Calculated properties

formula  symmetry  system  theory  remark  result  experiment
orthorhombic CN2NbTa2  Amm2  -  r2SCAN meta-GGA  -  formation enthalpy -1.06 eV per atom  -
MnP-type NiSi  Pnma  (001) surface, 5.6 Å film  WC  -  vacuum work function 4.19 eV  NiSi (Pnma): work function 4.82 eV
cubic copper chromium selenide CuCr2Se4  Fd-3m  -  DFT-LDA  -  density of states N(E) averaged over approximately E_F ± 0.4 eV 0.377 states/eV per atom; spin polarization P close to the Fermi level 63.47 %; largest atomic spin magnetic moment 2.482 μB  ordered moment 2.3179 μB (spinel, for Cr, 298 K, B site)
rhombohedral Zr2PtNiSn2 intermetallic  R3m  (11-20) face, 6.7 Å thin film  MACE-MPA-0 (machine-learned potential)  -  E_surf 1.54 J/m²  -
antiperovskite Ca3OPb  Pm-3m  Cl dopant on an O site (ClO), 1/7 substitution  SevenNet-l3i5+D3(BJ) (machine-learned potential)  -  energy of substitution 2.99 eV  -
orthorhombic TaRe intermetallic  Cmmm  neutral Re-on-Ta antisite defect (ReTa), 32-atom supercell  DFT (PBE)  -  density of states N(E) averaged over approximately E_F ± 0.4 eV 0.563 states/eV per atom  -
rhombohedral CGeSi2  R3m  neutral Si-on-Ge antisite defect (SiGe), 28-atom supercell  DFT (PBE)  -  avg. 1NN radial relaxation around the defect (+ outward, − inward) -0.038 Å; maximum change in position of a host atom 0.040 Å  -
rhombohedral AsHg2I  R3m  (11-20) face, 6.8 Å thin film  DFT-LDA  -  calculated band gap E_g 1.58 eV  -
triclinic CuLi2MoO8W  P1  -  DFT (PBE)  -  G_VRH 43.08 GPa; polycrystalline Young's modulus (Hill) 107.0 GPa; Γ-point frequency of the computational cell's topmost phonon branch 861.9 cm^-1; largest atomic spin magnetic moment 0.592 μB; ΔE_mix vs. P-1 Li2CuW2O8 and P-1 Li2CuMo2O8 1.346 meV/atom; ν (Hill average) 0.241  -
hexagonal zirconium titanium oxide ZrTi5O6  P-6  -  DFT (PBE)  -  density of states N(E) averaged over approximately E_F ± 0.4 eV 0.198 states/eV per atom; ΔE_mix vs. P-62m TiO and P-62m ZrO 18.64 meV/atom  -
trigonal PdPtSe2Te2  P3m1  neutral Te vacancy (VTe) (next to 3 Pd), 24-atom supercell, elemental reference states  DFT (PBEsol)  -  ΔE_f 1.44 eV  -
trigonal tantalum niobium silicide TaNbSi  P3m1  -  MACE-MPA-0 (machine-learned potential)  -  elastic stiffness coefficient c44 44.15 GPa; ν (Hill average) 0.415; longitudinal wave speed c_L in a polycrystal 4.371 km s⁻¹; S-wave velocity of the polycrystalline material 1.663 km s⁻¹; θ_D from the mean sound velocity 217.5 K  -
orthorhombic CsSi (cesium monosilicide)  Cmcm  (001) face, 5.8 Å thin film  DFT (PBEsol)  -  density of states N(E) averaged over approximately E_F ± 0.2 eV 1.023 states/eV per atom  -
TlBiSeTe  R3m  (11-20) surface, 4.4 Å film  DFT-LDA  -  CBM depth below vacuum 3.84 eV  -
InP (indium phosphide)  -  (110) face, 12.6 Å thin film  HSE06@PBE  -  calculated E_g^dir 1.601 eV  bulk InP (F-43m): band gap 1.35 eV (300 K)
Al3GaP2Br2  -  sheet  rev-vdW-DF2  doubtful  vacuum work function 4.92 eV  -
Cu3Se2  P-421m  -  DFT (PBE)  doubtful: the average over energy may be far from the value at the Fermi level itself, and can even change the other way  density of states N(E) averaged over approximately E_F ± 0.4 eV 0.552 states/eV per atom  -
CdI2-type magnesium iodide  -  two-dimensional (2D) nanosheet, 2 layers thick  r2SCAN+D3(BJ)  -  CBM depth below vacuum 2.48 eV  -
monoclinic AsCs2H4O8P  Pm  -  r2SCAN meta-GGA  doubtful  hole effective mass m_h* harmonically averaged over directions 6.580 m₀  -
orthorhombic nickel germanide  -  -  DFT (PBEsol)  -  density of states N(E) averaged over approximately E_F ± 0.4 eV 0.299 states/eV per atom  -
rhombohedral scandium indium oxide ScInO3  R3c  neutral interstitial Cu atom (Cu_i), 40-atom supercell  DFT (PBE)  -  calculated widest band gap in the vicinity of the Fermi level 1.376 eV; calculated E_LUMO − E_HOMO 0.000 eV  -
orthorhombic ordered CdSe0.5S0.5  Pmn21  -  HSE06@PBE  -  calculated E_g^dir 1.520 eV  -
trigonal ordered AlP0.5As0.5  P3m1  (11-20) face, 9.9 Å thin film  r2SCAN meta-GGA  -  VBM depth below vacuum 5.84 eV  -
WZr3S2Se6  P3m1  neutral Se vacancy (site 3 of 6), 36-atom cell, from the pure elements  DFT-LDA  doubtful: it includes the strain energy of another functional's geometry  ΔE_f 2.46 eV  -